amorphous In-Zn-O with In:Zn = 1:1, In atom (bonded to 5 O at 2.05 to 2.25 Å), pristine, quenched model 2 by LAK on r2SCAN geometries (remark: such values missed their lab check, which had only other elements; a learned potential made the glass) => nuclear quadrupole interaction constant C_Q(¹¹⁵In) 80 MHz
ZrO2 (Pca2₁) doped with Ge at 9.38% of the cation sublattice, 0 GPa, one Zr29Ge3O64 quasirandom supercell, spatially uniform +P to −P switching, cross-plane oxygen motion through Pbcm by r2SCAN+rVV10 (remark: the polar phase is strongly distorted) => mean displacement of the anion sublattice relative to the cation sublattice 0.876 angstrom, Z* of an anion averaged over its travel -2.02 e
wet-etch step in which aqueous H2F3⁻ breaks the Si-O bond of the SiO2 cluster model Si(OSiH3)2(OH)-OSiH3, 3 extra explicit H2O, [etchant] = 1 M, associative pathway by ωB97M-V/C-PCM//B3LYP-D4 (remark: this method missed its lab check) => free energy of activation ΔG_act (25 °C, max. rise from reactants or any prior minimum) 53.2 kJ mol⁻¹, log10 k (Eyring, per bond, k in s⁻¹, 25 °C, 1 M etchant) 3.5
the reaction CH3N(CH3)CH2C(CH3)(O)O* → CH3N(CH3)CH2C(CH3)O* + O* on Cu(111) by optB88-vdW//rev-vdW-DF2 (remark: not checked against measurements) => energy of reaction with all species adsorbed separately 0.42 eV